First-principles data

Compound; Space group; Method; Electronic part of the relative permittivity at the r²SCAN level
BeCN2; I-4m2, tetragonal; r²SCAN; 3.48